Y + Bi system (two neutral atoms in free space), lowest state found, impact parameter b = 0, vs. Ecm; scalar-relativistic r2SCAN (remark: not checked against measurements; lacks spin-orbit coupling, which matters here); turning-point distance for a collision energy of 1 eV: 2.179 Å; turning-point distance for a collision energy of 3 eV: 2.076 Å; turning-point distance for a collision energy of 10 eV: 1.869 Å; turning-point distance for a collision energy of 30 eV: 1.599 Å; turning-point distance for a collision energy of 100 eV: 1.278 Å